According to B3LYP-D4/C-PCM with 12 explicit outer waters, the [Zn(C$_7$H$_3$NO$_4$)(H$_2$O)$_3$] species in an aqueous medium (octahedral, singlet, ligand bound by 2 carboxyl O and 1 ring N; ligand, in any protonation state: dipicolinate) has a mean bond length from Zn to the ligand's ring N of 2.093 Å, a mean bond length from Zn to the ligand's carboxyl O of 2.197 Å, a mean bond length from Zn to water of 2.125 Å, a number of hydrogen bonds donated to the outer waters of 6 and a number of hydrogen bonds accepted from the outer waters of 5.
At the B3LYP-D4/C-PCM with 12 explicit outer waters level, [Zn(C$_{10}$H$_8$N$_2$)(H$_2$O)$_4$]2+ in water (octahedral, singlet, ligand bound by 2 ring N; ligand, in any protonation state: 2,2′-bipyridine) shows a mean bond length from Zn to the ligand's ring N of 2.149 Å, a mean bond length from Zn to water of 2.148 Å, a number of hydrogen bonds donated to the outer waters of 7 and a number of hydrogen bonds accepted from the outer waters of 1.